First-principles data

Q: What does r²SCAN give for Nb<sub>3</sub>Ni (Pm-3n, #223)?
A: The bulk modulus B<sub>0</sub> is 191 GPa.

Q: What does r²SCAN give for Ga<sub>Mg</sub> in MgCuP (P6<sub>3</sub>/mmc, #194) (Ga doping level: 5.56%)?
A: The lattice parameter along the a axis is 3.895 Å, the c is 7.126 Å, the average distance from the dopant site to its 12 nearest neighbors is 2.927 Å and the volume change per atom is 0.854 %.

Task: estimate the PBEsol result for V<sub>Ga</sub><sup>0</sup> (site 5 of 5) in In<sub>2</sub>Ga<sub>5</sub>As<sub>5</sub>Sb<sub>2</sub> (Cm, #8) (supercell size: 42 atoms).
Answer: theoretical occupied-unoccupied gap 0.000 eV

Task: estimate the HSE06 result for ZrIr (Cmcm, #63) (remark: doubtful: it includes the strain energy of another functional's geometry).
Answer: formation energy from the elements -1.05 eV atom⁻¹

Q: What does HISS+SOC give for the (11-20) surface of Ca4N2BrI (R-3m) (5.6 Å film)?
A: The theoretical E<sub>g</sub> is 1.57 eV.

Task: estimate the PBEsol result for Mg<sub>Mn</sub> in MnIr<sub>4</sub>Ga<sub>3</sub> (I4/mmm, #139) (1-in-4 replacement).
Answer: energy of substitution -0.83 eV

Task: estimate the LDA result for Ag<sub>3</sub>TeSe<sub>2</sub>SF (Cm, #8) (remark: doubtful: it includes the strain energy of another functional's geometry).
Answer: mixing energy relative to Ag<sub>3</sub>TeS<sub>3</sub>F and Ag<sub>3</sub>TeSe<sub>3</sub>F in the R3m structure -1.706 meV atom⁻¹

Q: What does SCAN+rVV10 give for a neutral Pb-on-Bi antisite (site 2 of 3) in PbBi3Fe3TiO12 (P1) (40-atom cell, from the pure elements) (remark: not the ground state; doubtful: it includes the strain energy of another functional's geometry)?
A: The E<sub>f</sub> is 0.49 eV.

Q: What does PBEsol give for a (100) film of CrP (about 9 Å thick, with Mn for the outermost Cr)?
A: The DOS near E<sub>F</sub> (about ±0.2 eV) is 0.582 states/eV per atom, the spin polarisation in the vicinity of the Fermi level is -7.03 % and the highest spin magnetic moment among all atomic sites is 2.933 Bohr magnetons.

Q: What does HISS give for the (1 0 0) facet of Na<sub>2</sub>ZnPH (P2<sub>1</sub>/m, #11) (film 12.0 angstroms in thickness)?
A: The theoretical E<sub>g</sub> (direct) is 1.775 eV.

Q: What does r²SCAN+SOC give for Si<sub>i</sub><sup>0</sup> in LaZnSi (P6<sub>3</sub>/mmc, #194) (vs. pure elements, 36 atoms/cell) (remark: doubtful: it includes the strain energy of another functional's geometry)?
A: The E<sub>f</sub> is 1.06 eV.

Q: What does HSE06 give for a sheet of ScSe2?
A: The valence band maximum below the vacuum level is 6.71 eV.

Q: What does r²SCAN+D3(BJ)-ATM give for Nb<sub>Zr</sub><sup>0</sup> (site 2 of 2) in Zr<sub>2</sub>Ti<sub>3</sub>NbN<sub>6</sub> (P3m1, #156) (supercell size: 48 atoms) (remark: doubtful: the cells may differ in a second way, such as a distortion that only some of them made, so their differences needn't come from the stated change)?
A: The DOS near E<sub>F</sub> (about ±0.4 eV) is 0.384 states/eV per atom.

Task: estimate the HSE12 result for Br substituting for P in wurtzite BP (P63mc) (12.5% Br) (remark: doubtful: the cells may differ in a second way, such as a distortion that only some of them made, so their differences needn't come from the stated change).
Answer: theoretical largest energy gap near the Fermi level 2.724 eV and theoretical occupied-unoccupied gap 2.724 eV
Experimentally, undoped BP (zinc blende, F-43m) has a band gap of 2.0 eV.

Task: estimate the HSE06 result for the (10-10) surface of Fe7Co2 (P-3m1) (13.7 Å film).
Answer: magnetic moment 2.61 μ_B/atom

Task: estimate the WC result for Ga<sub>Sn</sub> (site 1 of 2) in AuAg<sub>12</sub>Sn<sub>3</sub> (Amm2, #38) (1-in-6 replacement).
Answer: DOS near E<sub>F</sub> (about ±0.4 eV) 0.292 states/eV per atom